Simulation summary

Q: What does r²SCAN give for YbHgSn (P63mc, #186) (-1% equibiaxial strain in (0001))?
A: The energy relative to the unstrained cell is 2.055 meV/atom and the mean in-plane stress, positive in tension is -1.344 GPa.

Task: estimate the HSE result for Sn4Ge7Si (P3m1, #156) (-2% equibiaxial strain in (0001)) (remark: doubtful).
Answer: energy relative to the unstrained cell 9.101 meV/atom

Q: What does r²SCAN give for Mg2GaBiO6 (R3, #146) (-4.5% equibiaxial strain in (10-10))?
A: The energy relative to the unstrained cell is 43.77 meV/atom and the mean in-plane stress, positive in tension is -14.72 GPa.

Task: estimate the r²SCAN result for Li7TaO6 (R3, #146) (+2.4% [0001] uniaxial strain).
Answer: energy relative to the unstrained cell 2.501 meV/atom and uniaxial stress, positive in tension 3.634 GPa